Computed values

Within PET-MAD corrected by r2SCAN, by classical dynamics, rhombohedral GaSc₃O₆ (space group R3̄) is found to have an Arrhenius activation energy of oxygen diffusivity with 2% of oxygen sites unoccupied from MD simulations using a DFT-corrected machine-learning potential of 0.69 eV, a log₁₀ D*(O) (value or upper bound, 1200 K, 2% O vacancies, MD with a DFT-corrected MLIP) of -7.25 cm²/s and a log₁₀ σ_O (ionic, 1200 K, 2% of O sites vacant, value or upper limit) of -1.66 log₁₀ of S/cm.